Calculated properties

tetragonal YTiRh in P4/nmm / r2SCAN / mass per unit volume: 6.35 g/cm³ / energy relative to the most stable decomposition products: 49 meV atom⁻¹ / cohesive energy (E_coh): 5.37 eV atom⁻¹ / DOS(EF): 1.34 per eV per atom
cubic W₇Tc₈ in Fm3̄m / r2SCAN+rVV10 / mass per unit volume: 14.27 g/cm³ / energy relative to the most stable decomposition products: 768 meV atom⁻¹ / cohesive energy (E_coh): 6.70 eV atom⁻¹ / DOS(EF): 0.77 per eV per atom